At the r²SCAN level, Pa2CuAu3 [Imm2] shows a highest magnetic moment on any atom of 0.83 μ_B, a saturation magnetic polarisation J$_s$ of 0.00 T, an absolute spin polarisation at the Fermi level of 0.00 % and a min(E$_{non}$-FM) − E$_{FM}$ of -6 meV per magnetic atom.